Sc4In2AlN7 (Cm), neutral In vacancy (site 2 of 2), 42-atom cell | optPBE-vdW (remark: doubtful: the moment doesn't fit the electron count, so bands are partly filled on this k-mesh) | total spin moment ms of the cell 1.853 μB | max. atomic spin moment ms 0.268 μB
Ga4Se3S (P-6m2), neutral gallium-on-selenium antisite defect (GaSe) (site 3 of 3), periodic cell with 48 atoms | r²SCAN+D3(BJ)-ATM (remark: doubtful: the moment doesn't fit the electron count, so bands are partly filled on this k-mesh) | total spin moment ms of the cell 0.750 μB | max. atomic spin moment ms 0.110 μB
CrRh8 (I4/mmm), neutral chromium-on-rhodium antisite defect (CrRh) (next to 2 Cr and 10 Rh), periodic cell with 27 atoms | MVS | total spin moment ms of the cell 1.11 μB | max. atomic spin moment ms 2.867 μB
Gd2Nb2PO7 (P1), middle dopant–dopant configuration | DFT-PBEsol | total spin moment ms of the cell 28 μB | max. atomic spin moment ms 6.881 μB | defect–defect interaction energy (negative if attractive) -3.511 eV
BeCu2Cl4 (I-42m), neutral Cu interstitial, 35-atom cell | DFT-r2SCAN | total spin moment ms of the cell 1 μB | max. atomic spin moment ms 0.155 μB
YLu2TaO7 (Cmcm), neutral vacancy on the yttrium sublattice (VY), periodic cell with 44 atoms | DFT-r2SCAN | total spin moment ms of the cell 3 μB | max. atomic spin moment ms 0.644 μB
NaLi2AsO4 (Pmn21), phosphorus at the oxygen position (PO) (site 2 of 3), sublattice concentration 1/16 | r²SCAN+D3(BJ) | total spin moment ms of the cell 1 μB | max. atomic spin moment ms 0.414 μB
La2FeAlO6 (C2/m), cadmium at the iron position (CdFe), sublattice concentration 1/4 | DFT-r2SCAN (remark: not the ground state; doubtful: two programs disagree under PBEsol) | total spin moment ms of the cell 14 μB
MgZnAl4O8 (R3m), neutral vacancy on the zinc sublattice (VZn), periodic cell with 56 atoms | mBJ | total spin moment ms of the cell 2 μB | max. atomic spin moment ms 0.413 μB
K2P3 (Fddd), neutral vacancy on the potassium sublattice (VK) (10-fold site), periodic cell with 40 atoms | DFT (LDA) (remark: doubtful: the moment doesn't fit the electron count, so bands are partly filled on this k-mesh) | total spin moment ms of the cell 0.864 μB | max. atomic spin moment ms 0.048 μB
LaFBrI (R3m), tellurium at the iodine position (TeI), sublattice concentration 1/7 | r²SCAN+D4 | total spin moment ms of the cell 1 μB | max. atomic spin moment ms 0.632 μB
Na2LaYSe4 (P2/m), Sb substituting for Se (next to 1 La, 3 Na and 2 Y), 1 in 16 | DFT-r2SCAN | total spin moment ms of the cell 1 μB | max. atomic spin moment ms 0.480 μB
In3GaAs3Sb (P1), iron at the gallium position (FeGa), sublattice concentration 1/4 | TM (remark: doubtful: the moment doesn't fit the electron count, so bands are partly filled on this k-mesh) | total spin moment ms of the cell 4.778 μB | max. atomic spin moment ms 3.359 μB
Cs2CaCl2I2 (I4/mmm), tellurium at the chlorine position (TeCl), sublattice concentration 1/10 | r²SCAN+D3(BJ)-ATM | total spin moment ms of the cell 1 μB | max. atomic spin moment ms 0.566 μB
LaBiO2Te (I4mm), lead at the bismuth position (PbBi), sublattice concentration 1/5 | DFT-r2SCAN (remark: doubtful: the moment doesn't fit the electron count, so bands are partly filled on this k-mesh) | total spin moment ms of the cell 0.752 μB | max. atomic spin moment ms 0.133 μB
TlHgAsS3 (Cmce), gold at the mercury position (AuHg), sublattice concentration 1/4 | DFT-HSE06 (remark: doubtful) | total spin moment ms of the cell 0.500 μB | max. atomic spin moment ms 0.155 μB
Ge3N4 (I41/amd), Nb substituting for Ge (4-fold site), 1 in 12 | DFT (LDA) (remark: doubtful) | total spin moment ms of the cell 0.000 μB | max. atomic spin moment ms 0.000 μB
La2H2Cl3I (P3m1), neutral interstitial chlorine (Cl_i), periodic cell with 32 atoms | r²SCAN+rVV10 | total spin moment ms of the cell 1 μB | max. atomic spin moment ms 0.413 μB
2H-WTe2, zinc at the tungsten position (ZnW), sublattice concentration 1/8 | rVV10 (remark: doubtful: the moment doesn't fit the electron count, so bands are partly filled on this k-mesh) | total spin moment ms of the cell 1.556 μB | max. atomic spin moment ms 0.321 μB
orthorhombic SiS2 (Ibam), Bi substituting for S, 1 in 32 | PBEsol+SOC | total spin moment ms of the cell 0.956 μB | max. atomic spin moment ms 0.339 μB | maximum on-site orbital magnetic moment (absolute value) 0.054 μB
Li2MgMnF6 (R3), neutral magnesium-on-manganese antisite defect (MgMn), periodic cell with 40 atoms | DFT-r2SCAN | total spin moment ms of the cell 15 μB | max. atomic spin moment ms 4.394 μB
MoVSe2Te2 (P-6m2), Sb substituting for V, 1 in 4 | HSE06+D3(BJ) | total spin moment ms of the cell 3.792 μB | max. atomic spin moment ms 1.551 μB
Cs2Pb2STe2 (C2/m), neutral lead-on-sulfur antisite defect (PbS), periodic cell with 28 atoms | DFT-r2SCAN | total spin moment ms of the cell 2 μB | max. atomic spin moment ms 0.718 μB
Cd8SeTe7 (R3m), Cl substituting for Te (site 5 of 7), 14.3% Cl | DFT-PBEsol (remark: doubtful) | total spin moment ms of the cell 0.107 μB | max. atomic spin moment ms 0.029 μB